| Crystal | Symmetry | System | Method | Remark | Lattice thermal conductivity at 300 K with defect scattering from the mass difference only [W/mK] |
|---|---|---|---|---|---|
| 3C-SiC | F-43m | substitutional In on the C site (InC), charge +1, 2 unpaired electrons, no free-carrier scattering, 1e20 defects/cm³ | r2SCAN + T-matrix and Boltzmann transport | this method missed its lab check on dopants that give free carriers; leaves out scattering by the defect's spin or reorientation; may not be converged in the phonon mesh; rough, as its electronic state depends on the k-points | 197 |